First-principles data

rock-salt NbC in Fm-3m, #225, [110]–[001] shear strain: +3.38% by HISS → calculated bandgap energy 0.0 eV [lab value: unstrained NbC (NaCl type, Fm-3m): band gap = 0 eV (a metal, no gap)]
Pd6CuAl2 in Fmmm, #69 by HSE12 → calculated bandgap energy 0.0 eV
Mg2MnCl6 in C2/m, #12, ferromagnetic (010) sheets with alternating magnetization by DFT (LDA) → calculated bandgap energy 1.7 eV
BiMn2F9 in P-3m1, #164 by PBEsol+DMFT → calculated bandgap energy 1.5 eV